DFT results

Crystal	Symmetry	Case	Method	Remark	Initial slope dρ_H/dB of the ordinary Hall resistivity for B ∥ a at 295 K (negative if electron-like) [×10⁻¹⁰ m³/C]	Ordinary Hall coefficient R0 in the low-field limit (T = 295 K, H ∥ c, negative for electrons) [×10⁻¹⁰ m³/C]	Ordinary Hall coefficient R0 in the weak-field limit at 295 K, averaged over directions (negative for electron-like carriers) [×10⁻¹⁰ m³/C]
Hg2 Na1	P6/mmm, No. 191	r2SCAN-optimized geometry	r2SCAN + SOC + Boltzmann transport with a constant relaxation time	the same calculation in r2SCAN missed its lab check on Hall coefficients for a constant mean free path; the lattice has imaginary phonons at 295 K in one or more functionals; a component's sign depends on the scattering that is assumed	-0.311	0.204	-0.140